Computed values

Task: estimate the r2SCAN result for the (101) surface of Sc2Fe2RuAl in Cmcm.
Answer: work function φ 3.70 eV

Task: estimate the r²SCAN+rVV10 result for GaIn₄As₅ in R3m, No. 160.
Answer: mass per unit volume 5.55 g/cm3, energy relative to competing phases 20 meV per atom and cohesive energy Ec 3.25 eV atom⁻¹

Q: What does r2SCAN give for an AlPt₃(111) slab in Pm-3m, No. 221 (remark: on (111), with the saddle 0.12 eV below the gas)?
A: The r2SCAN H₂O(g) dissociative chemisorption barrier is 0.00 eV.

Q: What does r²SCAN+U give for Ni16Si7PoO32 in R3m (remark: the magnetic order is undecided)?
A: The net magnetic moment μ is 0.21 μB/atom.

Task: estimate the HSE06 result for TiSmO₂N in Pc, No. 7 (remark: 4f levels left out).
Answer: theoretical Eg^dir 3.18 eV

Q: What does HSE06 give for CrMnN₂ in P4/mmm, No. 123?
A: The theoretical bandgap is 0.00 eV.

Q: What does r²SCAN+rVV10 give for CuAlTe2 in Pmc21?
A: The incompressibility is 59 GPa.

Q: What does r2SCAN give for a W₂NbB(100) slab in P4₂/n, No. 86?
A: The E_surf is 3.34 J/m^2.

Task: estimate the r²SCAN+rVV10 result for Zn₂CdS₃ in Cc, No. 9.
Answer: shear modulus 27 GPa and Young's modulus 73 GPa

Task: estimate the r2SCAN result for Ga₃O₇P in R3m, No. 160.
Answer: mass per unit volume 4.81 g/cm3, energy relative to competing phases -2 meV per atom and cohesive energy Ec 5.10 eV atom⁻¹
As measured, it has a density of 4.807 g/cm³ (single crystal, 293 K, X-ray density, single-crystal XRD).

Task: estimate the r2SCAN result for AlFeRh₂ in Fm-3m, No. 225.
Answer: net magnetic moment μ 1.13 μB/atom

Task: estimate the r²SCAN+rVV10 result for ZnCdS₂ in R32, No. 155.
Answer: theoretical bandgap 1.94 eV